DFT results

r2SCAN predicts that YPd5Hg4 (space group I4/mmm) has a crystallographic density Dx of 12.32 g cm⁻³, a cohesion energy of 3.05 eV per atom and a density of states at the Fermi energy of 0.43 per eV per atom.
r2SCAN predicts that Ni3ZnGa2 (space group P6/mmm) has a crystallographic density Dx of 7.61 g cm⁻³, an E_hull (compound itself excluded from the hull) of 66 meV atom⁻¹, a cohesion energy of 3.81 eV per atom and a density of states at the Fermi energy of 0.36 per eV per atom.